InAg2Au in P-3m1, (10-10) face, slab thickness = 13.1 Å; HSEsol (remark: doubtful: it includes the strain energy of another functional's geometry); E_surf 0.55 J/m2
Ni2Ru5FeCo8 in I-42m; r²SCAN (remark: doubtful); atomic volume 12.0 Å³/atom
V3Ti in Fm-3m; HSE06; DOS within ~0.4 eV of EF 1.310 states/eV per atom
V2CrMn in P4/mmm, Mo substituting for Cr, 1 in 8; r²SCAN; a-axis lattice constant 4.084 Å; unit cell dimension c 2.883 Å; mean dopant–neighbour distance over the 8 closest atoms 2.537 Å; relative change in volume per atom 1.229 %